Computed values

r²SCAN+rVV10 predicts that BiZnBaSb [#139] has a formation enthalpy of -0.72 eV per atom.
HSE06+MBD-FI (on r²SCAN+U+rVV10's structures) gives Mg₇Sb₁₀O₁₈Br₈ [#2] (scheme: MBD-FI, parts: layers) an interlayer binding energy (HSE06+MBD-FI) of 12.5 meV/Å^2.
r²SCAN0 predicts that SnGeF₆ [#225] has a computed band gap of 6.16 eV.
DFT (r2SCAN) gives CuS2 [Pa-3] a theoretical density of 4.38 g/cm³, an energy relative to the most stable decomposition products of 11 meV per atom, a cohesive energy (E_coh) of 3.44 eV per atom and a density of states at the Fermi level of 0.48 per eV per atom. In experiments on it, the density is 4.24 g/cm³ (pyrite type).
hybrid DFT (HSE06) gives BeCs₂Te₂ [#72] a computed minimum direct energy gap of 3.32 eV.
DFT (r2SCAN) predicts that PtCsGe [#64] has a modulus of rigidity of 15 GPa and a modulus of elasticity of 40 GPa.
DFT (r2SCAN) gives an Y₂Ge(1 0 1) slab [#62] a surface energy γ of 1.08 J m-2.
r²SCAN+rVV10 predicts that RuCo₂Sc₈ [#12] has a Wulff shape elongation of 1.03, an equilibrium crystal shape (ECS) flatness of 1.008, a dominant facet family's share of the equilibrium crystal shape (ECS) area of 18 %, a Wulff-averaged surface energy of 1.54 J m-2, a formation energy E_f of 5 nm NPs of 0.031 eV per atom and a sphericity of the equilibrium crystal shape of 0.96.